Simulation summary

AlVO4 (P2/c) | HSE06 hybrid DFT | lattice constant a: 4.339 Å | unit-cell edge length b: 5.342 Å | c-axis length: 4.668 Å
Sn4GeSe10 (C2/m), sheet, 2 layers | rVV10 | cleaving energy: 0.40 J/m²
PbCdSnTe3 (P1, triclinic), neutral Pb-on-Te antisite defect (Pb_Te) (next to 3 Cd, 2 Pb and 1 Sn), 36 atoms per supercell, pure elements as reference | DFT (PBEsol) | energy of formation: 1.47 eV
Ir3Pd5 (Cmmm, orthorhombic) | PET-MAD-S 1.6 (machine-learned potential) | mean atomic volume: 14.6 Å³ per atom
BaMg2Ag4 (I4/mmm, tetragonal), neutral Mg-on-Ag antisite defect (Mg_Ag), 28 atoms per supercell, pure elements as reference | r2SCAN+D3(BJ) | energy of formation: 0.27 eV
TiAgZnIn (P4mm), (110) surface, 8.4 Å film | r2SCAN meta-GGA | specific surface energy: 1.22 J/m²
FeIr2Pd (R-3m), (11-20) surface, 5.4 Å film | DFT (PBEsol) | nearest-neighbor distance averaged over all atoms: 2.499 Å | vertical distance between the film's topmost and bottommost nuclei: 4.210 Å | shortest interatomic contact: 2.450 Å
PdGeS3 (Cmc2_1, orthorhombic), atomically thin sheet, 1 layer thick | r2SCAN+rVV10 | cleaving energy: 0.26 J/m²
BaBi3 (C2/m, monoclinic) | HSE06 hybrid DFT (remark: doubtful: it includes the strain energy of another functional's geometry) | formation energy per atom: -0.55 eV/atom
Rb2NaIrBr6 (P-3m1, trigonal), (10-10) slab, film 6.4 angstroms in thickness | HSE06 hybrid DFT | calculated bandgap energy: 3.33 eV
SnTeS4 (C2/m, monoclinic), atomically thin sheet, 5-layer slab | r2SCAN+D3(BJ) | hole effective mass (harmonic mean over directions): 0.523 mₑ
MgHgSn2P4 (I-4), In substituting for Sn (site 2 of 2), 1 in 8 | HSE06 hybrid DFT | calculated widest gap in the density of states around EF: 1.269 eV | calculated energy separation between the highest filled and lowest empty states: 0.000 eV
YbPt2B (P6222) | r2SCAN+SOC (remark: doubtful: it includes the strain energy of another functional's geometry) | formation energy per atom: -0.97 eV/atom
MnPdNi6 (P-6m2, hexagonal) | r2SCAN meta-GGA | mean atomic volume: 11.5 Å³ per atom
Rh4Pt5Zn (P4/mmm, tetragonal) | HISS | average DOS within approximately ±0.2 eV of the Fermi level: 0.797 states/eV per atom
SnGeSi2O8 (P-4, tetragonal), neutral Si vacancy (V_Si), 48-site supercell | r2SCAN meta-GGA | net μ_spin per cell: 4 Bohr magnetons | max. atomic spin moment ms: 0.948 Bohr magnetons
NaAuPbSe2 (P-1), neutral Au interstitial, 30-atom cell | DFT-LDA | calculated widest gap in the density of states around EF: 0.633 eV | calculated energy separation between the highest filled and lowest empty states: 0.000 eV
CaV2O6 (calcium metavanadate) (C2/m, monoclinic), substitutional Ge impurity at the O site (Ge_O) (site 3 of 3), 1 out of 18 | r2SCAN meta-GGA (remark: doubtful: differences from other cells or methods may come from unequal k-meshes, smearings or other settings) | max. atomic spin moment ms: 0.773 Bohr magnetons
hexagonal barium titanate, substitutional vanadium impurity at the Ti site (site 1 of 2), 1 out of 6 | r2SCAN meta-GGA (remark: doubtful: the cell's symmetry or starting geometry may have kept it from a lower structure) | calculated widest gap in the density of states around EF: 0.915 eV | calculated energy separation between the highest filled and lowest empty states: 0.233 eV; vs experiment: undoped BaTiO3 (P4mm): band gap 3.1 eV (bulk)
Pb6Cd2SeTe7 (Pm, monoclinic), neutral Cd-on-Pb antisite defect (Cd_Pb) (site 6 of 6), 32 atoms per supercell, pure elements as reference | DFT (PBEsol) | energy of formation: 0.24 eV
Y3Ni2AuIn3 (P31m), La substituting for Y, 1 in 9 | HSE06 hybrid DFT | substitutional energy: 0.14 eV
Be2Cd2Zn3S7 (Cm, monoclinic), neutral Zn-on-Be antisite defect (Zn_Be) (site 1 of 2), 42 atoms per supercell, pure elements as reference | DFT (PBEsol) | energy of formation: 0.37 eV
CoIn8 (P-62m), (10-10) surface, 6.7 Å film | PBEsol+DMFT | calculated bandgap energy: 0.00 eV
Y2ScGa3O9 (P6_3, hexagonal) | DFT (PBEsol) (remark: doubtful) | hole effective mass (harmonic mean over directions): 4.687 mₑ